Calculations on orthorhombic CaIrIn (space group Pnma) with r²SCAN+rVV10 yield a N(E) within ~0.4 eV of E_F of 0.439 states/eV per atom.